DFT results

crystal & space group & case & functional & remark & result \\
\hline
scandium copper germanide (Sc2Cu6Ge) & C2/m, monoclinic & +3% uniaxial strain along [100] & MACE-MPA-0 (machine-learned potential) & - & energy relative to the unstrained cell 3.223 meV/atom; uniaxial stress, positive in tension 1.792 GPa \\
Y3CuSe6 & P-1 & +1% uniaxial strain along [001] & HISS & - & energy relative to the unstrained cell 0.558 meV/atom; uniaxial stress, positive in tension 0.697 GPa \\
RbHg2ScTe4 & I222 & +2.25% shear strain between [010] and [100] & MACE-MPA-0 (machine-learned potential) & - & energy relative to the unstrained cell 0.583 meV/atom; shear stress 0.194 GPa \\
Mo10B4AsP & I422 & -1% uniaxial strain along [100] & PET-OMAD-S (machine-learned potential) & - & energy relative to the unstrained cell 1.164 meV/atom; uniaxial stress, positive in tension -3.010 GPa \\
YNiIn & P-62m & +3% biaxial strain in the (10-10) plane, other dimensions held & SevenNet-l3i5 (machine-learned potential) & - & energy relative to the unstrained cell 18.59 meV/atom; mean in-plane stress, positive in tension 4.548 GPa \\
zirconium titanium nitride (ZrTiN2) & C2, monoclinic & -1.5% biaxial strain in the (010) plane & PET-MAD-S 1.6 (machine-learned potential) & - & energy relative to the unstrained cell 6.857 meV/atom; mean in-plane stress, positive in tension -6.994 GPa \\
1T-VTe2 & P-3m1, trigonal & -1.5% biaxial strain in the (0001) plane & LDA & doubtful & energy relative to the unstrained cell 4.768 meV/atom; mean in-plane stress, positive in tension -2.120 GPa \\
Cr-Fe-Al compound CrFe5Al2 & I4/mmm, tetragonal & +2.4% uniaxial strain along [001] & PBEsol & - & energy relative to the unstrained cell 2.982 meV/atom; uniaxial stress, positive in tension 3.582 GPa \\
C5H9NO6S & P-1, triclinic & -1.5% uniaxial strain along [001] & PET-OMAD-S+D3(BJ) (machine-learned potential) & - & energy relative to the unstrained cell 0.183 meV/atom; uniaxial stress, positive in tension -0.431 GPa \\
tetragonal InTe & I4/mcm, tetragonal & -2.4% biaxial strain in the (100) plane, other dimensions held & r2SCANh & - & energy relative to the unstrained cell 7.930 meV/atom; mean in-plane stress, positive in tension -1.691 GPa \\
Mn2IrCo2PdGa2 & P-4m2 & +1.2% biaxial strain in the (001) plane & PET-OMat-S (machine-learned potential) & - & energy relative to the unstrained cell 2.088 meV/atom; mean in-plane stress, positive in tension 2.165 GPa \\
Ta-Ni compound Ta3Ni4 & I4/mmm, tetragonal & +1.6% biaxial strain in the (110) plane & EAM (force field) & doubtful: it relaxed to a cell whose proportions differ from the given one's by over 8% & energy relative to the unstrained cell 5.631 meV/atom; mean in-plane stress, positive in tension 4.016 GPa \\